Simulation summary

compound; space group; system; theory; remark; result
Y₅Ge₃C; P6₃/mcm; -; r2SCAN+SOC; -; density of states N(E) averaged over approximately EF ± 0.4 eV 0.485 states/eV per atom
Sr5Al5Sn; P-6m2; Pb substituting for Al (3-fold site), 1 in 20; rev-vdW-DF2; -; density of states N(E) averaged over approximately EF ± 0.4 eV 0.387 states/eV per atom
MoP₂ (molybdenum diphosphide); Cmc2₁; -; AM05; -; density of states N(E) averaged over approximately EF ± 0.4 eV 0.182 states/eV per atom
FeAl5; I4/mcm; Hg substituting for Al (2-fold site), 1 in 40; DFT (PBEsol); -; density of states N(E) averaged over approximately EF ± 0.4 eV 0.610 states/eV per atom
Sc₆P₃As₂Sb; C2/m; neutral V_{P} center (site 2 of 2), 36-atom supercell; hybrid DFT (HSE06); -; density of states N(E) averaged over approximately EF ± 0.4 eV 0.158 states/eV per atom
TaTiNbW4Cr; Cm; -; DFT (PBEsol); -; "density of states N(E) averaged over approximately EF ± 0.4 eV 0.868 states/eV per atom; enthalpy of mixing ΔH_mix from the R3̄m end members TaNb₂W₄Cr and TaTi₂W₄Cr -3.038 meV per atom"
ZrTi₂N₃; P3̄m1; C_{N} center (site 4 of 4), substitution level 1/24; DFT (r2SCAN); -; density of states N(E) averaged over approximately EF ± 0.4 eV 0.375 states/eV per atom
TaSnSe₂; P6₃/mmc; -; vdW-DF-cx; doubtful; density of states N(E) averaged over approximately EF ± 0.4 eV 0.414 states/eV per atom